In the lab, Ca1 Se4 Tm2 (rhombohedral) shows a density of 5.99 g/cm³ (X-ray).
Q: What does r2SCAN+rVV10 give for Ca1 Se4 Tm2 [P2/m]?
A: The density is 6.07 g cm⁻³ and the signed distance to the hull of all other phases (positive above) is 12 meV/atom.

Q: What does r2SCAN meta-GGA give for LuPt2Si2 [I4/mmm]?
A: The density is 12.34 g cm⁻³, the signed distance to the hull of all other phases (positive above) is 62 meV/atom, the cohesive energy is 6.02 eV per atom and the DOS(E_F) is 0.52 per eV per atom.

Task: estimate the r2SCAN meta-GGA result for H1 Mg1 Ni3 [Pm-3m].
Answer: density 6.88 g cm⁻³, signed distance to the hull of all other phases (positive above) 47 meV/atom, cohesive energy 3.71 eV per atom and DOS(E_F) 0.56 per eV per atom

Task: estimate the r2SCAN meta-GGA result for perovskite KUO3.
Answer: density 6.77 g cm⁻³, signed distance to the hull of all other phases (positive above) -71 meV/atom and cohesive energy 6.17 eV per atom

Q: What does DFT (PBE) give for Fe4 Hf3 Si4 [Immm] (spin polarisation off)?
A: The density is 9.37 g cm⁻³, the cohesive energy is 5.85 eV per atom and the DOS(E_F) is 0.94 per eV per atom.

Task: estimate the DFT (PBE) result for Fe2 Pd3 Pt3 [Pmmm].
Answer: density 14.29 g cm⁻³, signed distance to the hull of all other phases (positive above) 3 meV/atom, cohesive energy 4.86 eV per atom and DOS(E_F) 0.99 per eV per atom

Task: estimate the r2SCAN meta-GGA result for Co1 O4 Pd1 [P2/m].
Answer: density 6.72 g cm⁻³, signed distance to the hull of all other phases (positive above) 42 meV/atom, cohesive energy 4.10 eV per atom and DOS(E_F) 0.39 per eV per atom

In the lab, FeS (P63/mmc) shows a density of 4.85 g/cm³ (troilite, calculated from X-ray cell) and a cohesive energy of 4.14 eV per atom (NiAs type).
Q: What does r2SCAN meta-GGA give for NiAs-type FeS [P63/mmc]?
A: The density is 4.87 g cm⁻³, the cohesive energy is 4.24 eV per atom and the DOS(E_F) is 0.676 per eV per atom.